Computed values

- α-cristobalite SiO2(101) with 4.9 single silanols per nm², band of the O-H stretch of hydrogen-bonded OH2 bonded to Mg (one mode per cell) at the reacting site before the step Mg-O-H* + HfCl4 → Mg-O-HfCl3* + HCl (earlier: MgCp2 binds at O-H and loses Cp as CpH, then H2O replaces the grafted group's Cp with OH, releasing CpH), 1.6 nm² cell: r²SCAN+rVV10 (remark: such values missed their lab check in r2SCAN+rVV10; other bonds also changed, which the equation doesn't show; rough for a hydrogen-bonded group) fundamental frequency in the Morse oscillator model 2997 1/cm